Within r2SCAN, the (101) surface of TaRu5Si4 in P4/mmm (11.4 Å film) is found to have a work function of 4.55 eV.

a (110)-oriented tetragonal MgSc4Al5 surface in P4/mmm (4.5 Å film) was studied in PBEsol, where its work function equals 3.52 eV.